With r²SCAN, we obtain for Ti₂CrIr₂AgAl₂ (P-4m2) an unscreened Drude plasma energy of 2.85 eV, a lowest unscreened intraband plasma energy over electric-field directions of 2.76 eV, a lowest plasmon energy of 16.64 eV, an αs (opaque sample) of 49 %, a daylight transmission at 10 nm thickness of 20 % and a width of the photon-energy range with hyperbolic dispersion of 0.00 eV.
With HSE06, we obtain for Sr₂RhIrO₆ (C2/m) a calculated energy band gap of 0.95 eV.
Calculations on Ba₂Mg₄AlGe₃ (P-4m2) with r²SCAN yield an electronic density of states at the Fermi level N(EF) of 0.34 per eV per atom.
With r2SCAN+rVV10 shifted to the HSE06 gap, we obtain for K₅AgI₄ (I4/mmm) a calculated excess of the optical onset over the energy gap of 0.32 eV, an energy at which direct absorption first reaches 10 per micrometre of 2.43 eV, a 589 nm absorption coefficient due to k-conserving transitions of 0.00 per μm and an ideal solar cell efficiency η (thickness L = 0.5 μm, direct absorption) of 12.3 %.
Calculations on HgB₂C₈N₈ (P-3m1) with HSE06 yield a calculated energy band gap of 6.38 eV.
With r²SCAN, we obtain for Ti₆In₂C (Fm-3m) a saturation magnetisation μ_0M_s of 0.42 T and a spin polarisation at the Fermi level of 2 %.
Calculations on La6NiAu2N (P21/c) with r²SCAN yield an average volume per atom of 27.7 A^3/atom.
Calculations on LaSn4 (Imma) with r²SCAN yield a ρ × λ (worst axis) of 21.7 ×10⁻¹⁶ Ω m².
With r2SCAN+rVV10 shifted to the HSE06 gap, we obtain for Tl₃GeF₇ (Cm) an energy at which direct absorption first reaches 1 per micrometre of 4.76 eV, a calculated excess of the optical onset over the energy gap of 0.53 eV, an energy at which direct absorption first reaches 10 per micrometre of 4.85 eV, a 589 nm absorption coefficient due to k-conserving transitions of 0.00 per μm and an ideal solar cell efficiency η (thickness L = 0.5 μm, direct absorption) of 0.0 %.
Calculations on ScMg2Pd5 (I4/mmm) with r²SCAN yield a minimum magnesium–palladium bond distance d_min of 2.70 angstrom, a closest Pd–Pd contact distance of 2.82 angstrom and a minimum scandium–palladium bond distance d_min of 2.82 angstrom.
Calculations on Rb₂CdP₂O₇ (P2₁/c) with r²SCAN yield a bulk elastic modulus of 36 GPa.
With r²SCAN, we obtain for Ni₉CuSb₂ (P4/mmm) (remark: metallic, and in good metals electrons carry most of the heat) a B/G ratio of 2.23, a longitudinal wave velocity of 5.61 km s⁻¹, a vt of 2.97 km s⁻¹, an average sound speed v_avg of 3.32 km s⁻¹, a Debye temperature TD of 432 K and a theoretical minimum κL of 1.2 W/mK.
With r²SCAN, we obtain for ScCu₄Zn (F-43m) an average volume per atom of 13.5 A^3/atom.
Calculations on Ca₅MgAu₆ (Immm) with r²SCAN yield an elastic shear modulus of 17.6 GPa, a Young's modulus of 48.0 GPa, a Poisson's ratio ν of 0.36, a density of 8.65 g/cm3, a bulk modulus B of 58.1 GPa and a universal anisotropy index A^U of 0.36.
Calculations on Cu₂PdIn (F-43m) with r²SCAN yield a per-atom electron population of the occupied Cu(3d) states of 9.8, a centroid of the occupied Cu 3d PDOS (EF = 0) of -2.90 eV, a per-atom electron population of the occupied Pd(4d) states of 9.4, a centroid of the occupied Pd 4d PDOS (EF = 0) of -3.33 eV, a per-atom electron population of the occupied In(5s) states of 1.2 and a centroid of the occupied In 5s PDOS (EF = 0) of -6.57 eV.
Calculations on Pb₃SnTe₄ (Pm-3m) with r2SCAN+rVV10 yield a mean Pb Bader volume of 27.3 Å3, a mean Sn Bader volume of 27.1 Å3 and a mean Te Bader volume of 39.9 Å3.
With r2SCAN + SOC, we obtain for Cs₂AgI₅ (Fmmm) a magnitude of the valence-band spin splitting of 0.00 meV, a k-linear spin-splitting coefficient of the valence band of 0.00 eV Å, a spin-splitting energy ΔE (CB) of 0.00 meV and a conduction-band spin-splitting constant α of 0.00 eV Å.
Calculations on ordered Mg₁.₅Zn₀.₅Cu (P4/mmm) with r²SCAN yield a Fermi-level DOS projected onto Cu 3d orbitals (per eV per Cu atom) of 0.053 and a Fermi-level DOS projected onto Zn 3d orbitals (per eV per Zn atom) of 0.004.
With r²SCAN, we obtain for Ti₂Mn₂CoIrSi₂ (P-4m2) a Vzz at the Ti nucleus of 1.52 ×10²¹ V/m², an electric field gradient asymmetry η at the titanium nucleus of 0.83, a magnitude of CQ(Ti) of 9.10 MHz, a max. NQR freq. (Ti) of 1.81 MHz, a Vzz at the Co nucleus of -0.45 ×10²¹ V/m² and an electric field gradient asymmetry η at the cobalt nucleus of 0.00.
With r²SCAN, we obtain for Sr₂MgH₆ (P-3m1) a slope of Eg versus pressure of 21.6 meV/GPa, a calculated volume deformation potential of the band gap aV of -1.01 eV, a calculated dE_g^dir/d ln V of -0.94 eV and a bulk modulus B of 46.8 GPa.
With r2SCAN+rVV10, we obtain for C₂₄H₂₈N₄O₄ (P-1) a per-atom electron population of the occupied N(2p) states of 2.6 and a DOS-weighted average of E − E_VBM over occupied N 2p states of -5.16 eV.
With r²SCAN, we obtain for ZrNbCo₂ (P2₁/m) a plasma energy ħω_p of 3.44 eV, a root mean square (RMS) electron velocity on the Fermi surface of 3.18 ×10⁵ m/s, a ρλ of 14.3 ×10⁻¹⁶ Ω m², a minimum plasma energy ħω_p of 2.94 eV, a highest plasma frequency ωp in any direction of 3.81 eV and a figure of merit ρλ along the optimal transport axis of 12.4 ×10⁻¹⁶ Ω m².
With r2SCAN+rVV10, we obtain for Mg₂InBi (P2₁/m) a per-atom electron population of the occupied Bi(6p) states of 4.3 and a centroid of the occupied Bi 6p PDOS (EF = 0) of -2.80 eV.
Calculations on NiInF6 (P-1) with r2SCAN+U yield a single-crystal elastic constant C24 of 20.1 GPa, a single-crystal elastic constant C25 of -11.8 GPa, a single-crystal elastic constant C26 of -1.6 GPa, a single-crystal elastic constant C34 of 1.9 GPa, a single-crystal elastic constant C35 of -3.8 GPa and a single-crystal elastic constant C36 of -1.3 GPa.
Calculations on Sr3AgGa (Cmcm) with r2SCAN+rVV10 yield an average Bader charge of Sr of 1.11 e, an average Bader charge of Ag of -1.55 e and an average Bader charge of Ga of -1.80 e.
Calculations on AgBSe₂ (Pna2₁) with r2SCAN + SOC yield a magnitude of the valence-band spin splitting of 10 meV, a k-linear spin-splitting coefficient of the valence band of 0.21 eV Å and a spin-splitting energy ΔE (CB) of 0.00 meV.
Calculations on NpBr₃Cl (Pmma) with r2SCAN+rVV10 shifted to the HSE06 gap yield an energy at which direct absorption first reaches 1 per micrometre of 2.97 eV, a calculated excess of the optical onset over the energy gap of 0.16 eV, an energy at which direct absorption first reaches 10 per micrometre of 4.16 eV, a 589 nm absorption coefficient due to k-conserving transitions of 0.00 per μm and an ideal solar cell efficiency η (thickness L = 0.5 μm, direct absorption) of 4.7 %.
Calculations on NdAu₂Ge₂ (I4/mmm) with r²SCAN yield an imaginary part of the interband dielectric function at 0.5 eV of 18, an imaginary part of the interband dielectric function at 0.75 eV of 25, an imaginary part of the interband dielectric function at 1 eV of 30, an imaginary part of the interband dielectric function at 1.25 eV of 26, an imaginary part of the interband dielectric function at 1.5 eV of 22 and an imaginary part of the interband dielectric function at 2 eV of 16.
Calculations on V3WMo3 (P21/m) with r²SCAN yield an imaginary part of the interband dielectric function at 3 eV of 22 and an imaginary part of the interband dielectric function at 5 eV of 17.
With r²SCAN, we obtain for BaMn₂Al₉ (P6/mmm) an average volume per atom of 18.8 A^3/atom.
With r²SCAN, we obtain for HfNbO4 (Cmmm) a slope of Eg versus pressure of -4.7 meV/GPa, a calculated volume deformation potential of the band gap aV of 1.07 eV, a calculated dE_g^dir/d ln V of -0.03 eV, a logarithmic volume derivative of the magnetic moment of 0.37 and a bulk modulus B of 227 GPa.
Calculations on Cu₅Zn₂Si (I4/mmm) with r²SCAN yield an electronic density of states at the Fermi level N(EF) of 0.25 per eV per atom.